Calculated properties

| crystal | symmetry | method | remark | formation energy [eV per atom] |
|---|---|---|---|---|
| tetragonal vanadium iridium silicide (V5IrSi2) | P-4m2, no. 115 | HSE | doubtful: it includes the strain energy of another functional's geometry | -0.72 |
| tetragonal Pd2AuMg intermetallic | P4_2/mmc, no. 131 | r²SCAN | - | -0.48 |
| trigonal tungsten vanadium tin sulfide (W2VSnS8) | P3m1, no. 156 | rMS-RPBEl | doubtful: it includes the strain energy of another functional's geometry | -0.36 |
| hexagonal hafnium gold zinc carbide (Hf4AuZnC2) | P-6m2, no. 187 | MACE-MPA-0 (machine-learned potential) | - | -0.70 |
| monoclinic platinum silver nickel silicide (Pt2AgNiSi4) | Pm, no. 6 | GGA-PBEsol | - | -0.42 |
| trigonal HfPt2S3Se3 | P3m1, no. 156 | SCAN+rVV10 | - | -0.85 |
| orthorhombic dicobalt boride | Fddd, no. 70 | SevenNet-l3i5 (machine-learned potential) | - | -0.28 |
| rhombohedral ordered InP0.2As0.8 | R-3m, no. 166 | HSE | doubtful: it includes the strain energy of another functional's geometry | -0.07 |